polar orthorhombic Hf0.5Zr0.5O2 (space group 29) with cation-site Y at 6.25% and compensating O vacancies on 1.56% of the O sublattice (ε = -1% (biaxial), (111) film, Hf15Zr15Y2O63 SQS supercell, uniform P reversal, oxygen moving across the cation planes via a Pbcm structure) was studied in r2SCAN+rVV10, where its saddle-point volume per cation site equals 32.96 Å³ and its theoretical E_gap (at the transition state) equals 3.9 eV. t-HfO2:Mn (P42/nmc) with 3.12% Mn on the cation sublattice and 1.56% charge-compensating V_O on the O sublattice (fully relaxed Hf31MnO63 supercell, one special quasi-random structure) was studied in r2SCAN+rVV10, where its V per cation equals 33.02 Å³ and its net spin magnetization per simulation cell (FM initial moments) equals 5 Bohr magnetons.